First-principles data

| Formula | Symmetry | System | Theory | Remark | Heat of formation [eV per atom] |
|---|---|---|---|---|---|
| chalcopyrite CuBS2 | - | - | MACE-MPA-0 (machine-learned potential) | - | -0.35 |
| Cu2 Pd3 | P4/mmm | - | SG4 | doubtful: it includes the strain energy of another functional's geometry | -0.07 |
| Bi1 La1 Y1 | I4/mmm | - | SOGGA | doubtful: it includes the strain energy of another functional's geometry | -0.72 |
| As2 S6 Sr1 | P-31m | - | DFT (PBEsol) | - | -0.34 |
| Ca2 I6 Mn1 | R-3 | - | DFT (LDA) | doubtful: it includes the strain energy of another functional's geometry | -1.46 |
| BaPdAg2In4 | R-3m | - | hybrid DFT (HSE06) | doubtful: it includes the strain energy of another functional's geometry | -0.37 |
| Mg2NbPd3 | P4/mmm | - | DFT (LDA) | doubtful: it includes the strain energy of another functional's geometry | -0.57 |
| ScIrBi | F-43m | - | DFT (r2SCAN) | - | -0.71 |
| Mo2 Nb1 S10 W2 | Cm | two-dimensional structure, 1 ML | HSE06+D3(BJ) | doubtful: it includes the strain energy of another functional's geometry | -0.93 |
| HgIn4As4Se | R3m | - | PET-OMat-S (machine-learned potential) | - | -0.23 |
| Ni2Cu2Al3 | R3m | - | MS0 | doubtful: it includes the strain energy of another functional's geometry | -0.10 |
| C2 Hf4 In1 Sb1 | P-6m2 | - | hybrid DFT (HSE06) | doubtful: it includes the strain energy of another functional's geometry | -0.83 |